* wurtzite Ga0.67Sc0.33N(0001) sandwiched between short-circuited Ti(0001) electrodes, monodomain ordered-alloy slab of 8 cation planes, minority cations forming zigzag chains, hcp Ti strained to be commensurate with the slab: r2SCAN+rVV10 (remark: not checked against measurements; an electrode reconstructed; an interface reacted) normalized out-of-plane polarization P/P_bulk in the middle of the film 103 %
* short-circuited Pd(111)/wurtzite AlN(0001)/Pd(111) capacitor, 8 cation layers thick, fcc Pd strained to match the film, abrupt interfaces, single domain: r2SCAN+rVV10 (remark: not checked against measurements) normalized out-of-plane polarization P/P_bulk in the middle of the film 99 %
* Pca21 HfO2(001) capacitor with NiO2-terminated LaNiO3(001) electrodes under short-circuit boundary conditions, 8 cation planes thick, cubic perovskite LaNiO3 strained to fit the film, abrupt single-domain model, polarization counted from cubic fluorite: r2SCAN+rVV10 (remark: not checked against measurements; the electrode is strained by up to 6.6%; an electrode reconstructed; a band edge is near the Fermi level in r2SCAN+rVV10, so carriers may spill into the film) normalized out-of-plane polarization P/P_bulk in the middle of the film 97 %
* a shorted capacitor of wurtzite AlN (0001) between Si-ended NiSi2(001) electrodes, 8 cation planes thick, fluorite-type NiSi2 strained to fit the film, abrupt single-domain model: r2SCAN+rVV10 (remark: not checked against measurements; an electrode reconstructed) normalized out-of-plane polarization P/P_bulk in the middle of the film 101 %
* short-circuited Ta(111)/wurtzite AlN(0001)/Ta(111) capacitor, tFE = 8 cation layers, Ta (bcc) strained to the FE, abrupt interfaces, single domain: r2SCAN+rVV10 (remark: not checked against measurements; an electrode reconstructed) normalized out-of-plane polarization P/P_bulk in the middle of the film 100 %
* a shorted capacitor of polar (Pca21) Hf0.5Zr0.5O2 (001) between Mo(110) electrodes, 8 cation planes thick, ordered alloy, bcc Mo strained to fit the film, abrupt single-domain model, polarization counted from cubic fluorite: r2SCAN+rVV10 (remark: not checked against measurements) normalized out-of-plane polarization P/P_bulk in the middle of the film 98 %
* polar Pca2_1 Hf0.5Zr0.5O2(001) slab between the (110) faces of two tungsten electrodes shorted together, 8 cation monolayers of ordered alloy, misfit taken up by straining the bcc W, abrupt interfaces, no domain walls, 1/2 ML of N added at the top interface (ML = one per outermost cation), downward polarization referred to cubic fluorite: r2SCAN+rVV10 (remark: not checked against measurements) normalized out-of-plane polarization P/P_bulk in the middle of the film 104 %
* a shorted capacitor of polar (Pca21) Hf0.5Zr0.5O2 (001) between VN(110) electrodes, 8 cation planes thick, ordered alloy, rock-salt VN strained to fit the film, single domain, polarization counted from cubic fluorite: r2SCAN+rVV10 (remark: not checked against measurements; the electrode is strained by up to 6.4%; an electrode reconstructed; an interface reacted) normalized out-of-plane polarization P/P_bulk in the middle of the film 96 %
* wurtzite Ga0.67Sc0.33N(0001) capacitor with N-terminated MoN(0001) electrodes under short-circuit boundary conditions, film thickness: 8 cation planes, alloy order: zigzag minority-cation chains, electrodes: NiAs-type MoN strained to the film, interfaces: abrupt, single domain: r2SCAN+rVV10 (remark: not checked against measurements; an electrode reconstructed) normalized out-of-plane polarization P/P_bulk in the middle of the film 99 %
* a shorted capacitor of polar (Pca21) Hf0.5Zr0.5O2 (111) between Ru(0001) electrodes, 6 cation planes thick, ordered alloy, hcp Ru strained to fit the film, abrupt single-domain model, polarization counted from cubic fluorite, with 1/2 O removed and 1/2 N added for each outermost cation at its top interface, polarized away from the top interface: r2SCAN+rVV10 (remark: not checked against measurements) normalized out-of-plane polarization P/P_bulk in the middle of the film 112 %
* a shorted capacitor of tetragonal (P4mm) PbZr0.5Ti0.5O3 (001) between SrO-ended SrNbO3(001) electrodes, 17 cation planes thick, ending in (Zr,Ti)O2, ordered alloy, cubic perovskite SrNbO3 strained to fit the film, abrupt single-domain model: r2SCAN+rVV10 (remark: not checked against measurements; carriers spilled into the film in r2SCAN+rVV10, so barriers and fields reflect a pinned band edge, not the interface) normalized out-of-plane polarization P/P_bulk in the middle of the film 91 %
* short-circuited Al(111)/wurtzite Al0.67Sc0.33N(0001)/Al(111) capacitor, 8 cation planes thick, ordered alloy with zigzag chains of the rarer cation, fcc Al strained to fit the film, abrupt single-domain model, with 1 N removed and 1 O added for each outermost cation at its top interface, polarized away from the top interface: r2SCAN+rVV10 (remark: not checked against measurements) normalized out-of-plane polarization P/P_bulk in the middle of the film 103 %
* MFM capacitor at 0 V (ferroelectric: Pca21 ZrO2 (001), both electrodes: Si-terminated CoSi2 (001)), monodomain ferroelectric 8 cation layers thick, CoSi2 (CaF2 structure) constrained to its in-plane lattice, abrupt interfaces, polarization with respect to Fm-3m fluorite: r2SCAN+rVV10 (remark: not checked against measurements) normalized out-of-plane polarization P/P_bulk in the middle of the film 102 %
* short-circuited TiN(111)/Pca2_1-Hf0.5Zr0.5O2(001)/TiN(111) heterostructure with each electrode terminated by its Ti plane, 8 cation planes thick, ordered alloy, at -1% biaxial strain, rock-salt TiN strained to fit the film, abrupt single-domain model, polarization counted from cubic fluorite: r2SCAN+rVV10 (remark: not checked against measurements) normalized out-of-plane polarization P/P_bulk in the middle of the film 99 %
* wurtzite Al0.67Sc0.33N(0001) film sandwiched between Ti-terminated TiN(111) electrodes under short-circuit conditions, 8 cation planes thick, ordered alloy with zigzag chains of the rarer cation, at +2% biaxial strain, rock-salt TiN strained to fit the film, abrupt single-domain model: r2SCAN+rVV10 (remark: not checked against measurements) normalized out-of-plane polarization P/P_bulk in the middle of the film 110 %
* wurtzite Al0.75Sc0.25N(0001) film sandwiched between N-terminated TaN(111) electrodes under short-circuit conditions, 8 cation layers thick, ordered alloy with minority cations in zigzag chains, rock-salt TaN strained to match the film, abrupt interfaces, single domain: r2SCAN+rVV10 (remark: not checked against measurements; an electrode reconstructed) normalized out-of-plane polarization P/P_bulk in the middle of the film 102 %
* a shorted capacitor of polar (Pca21) ZrO2 (111) between N-ended VN(111) electrodes, 6 cation planes thick, rock-salt VN strained to fit the film, abrupt single-domain model, polarization counted from cubic fluorite: r2SCAN+rVV10 (remark: not checked against measurements; the electrode is strained by up to 6.5%; an electrode reconstructed) normalized out-of-plane polarization P/P_bulk in the middle of the film 110 %
* a shorted capacitor of wurtzite AlN (0001) between Pt(001) electrodes, 8 cation planes thick, fcc Pt strained to fit the film, abrupt single-domain model: r2SCAN+rVV10 (remark: not checked against measurements) normalized out-of-plane polarization P/P_bulk in the middle of the film 100 %
* short-circuited Pt(111)/wurtzite Al0.67Sc0.33N(0001)/Pt(111) capacitor, 8 cation planes thick, ordered alloy with zigzag chains of the rarer cation, fcc Pt strained to fit the film, abrupt single-domain model, with Mg in place of all the outermost cations at its top interface, polarized away from the top interface: r2SCAN+rVV10 (remark: not checked against measurements) normalized out-of-plane polarization P/P_bulk in the middle of the film 100 %
* MFM capacitor of tetragonal (P4mm) BaTiO3 (001) with its TiC(001) top and bottom electrodes shorted, 17 cation planes thick, ending in TiO2, rock-salt TiC strained to fit the film, abrupt single-domain model: r2SCAN+rVV10 (remark: not checked against measurements; the electrode is strained by up to 8.2%; carriers spilled into the film in r2SCAN+rVV10, so barriers and fields reflect a pinned band edge, not the interface) normalized out-of-plane polarization P/P_bulk in the middle of the film 65 %
* a shorted capacitor of polar (Pca21) ZrO2 (111) between Si-ended NiSi2(111) electrodes, 6 cation planes thick, fluorite-type NiSi2 strained to fit the film, abrupt single-domain model, polarization counted from cubic fluorite: r2SCAN+rVV10 (remark: not checked against measurements; the electrode is strained by up to 5.6%) normalized out-of-plane polarization P/P_bulk in the middle of the film 117 %
* slab of Pca2_1 ZrO2(111) in contact on both sides with the (111) surface of short-circuited iridium electrodes, thickness 6 cation planes, fcc-Ir strained in plane to the ferroelectric, atomically sharp interfaces, monodomain, polarization with respect to the cubic fluorite phase: r2SCAN+rVV10 (remark: not checked against measurements) normalized out-of-plane polarization P/P_bulk in the middle of the film 109 %
* short-circuited SrRuO3/PbTiO3/SrRuO3 (001) capacitor with a tetragonal P4mm film and RuO2-terminated electrodes, 9 cation layers, PbO-terminated, cubic perovskite SrRuO3 strained to match the film, abrupt interfaces, single domain: r2SCAN+rVV10 (remark: not checked against measurements; the film is so thin that its interfaces distort its middle) normalized out-of-plane polarization P/P_bulk in the middle of the film 33 %
* a shorted capacitor of wurtzite GaN (0001) between Zr(0001) electrodes, 8 cation planes thick, hcp Zr strained to fit the film, single domain: r2SCAN+rVV10 (remark: not checked against measurements; an electrode reconstructed; an interface reacted) normalized out-of-plane polarization P/P_bulk in the middle of the film 102 %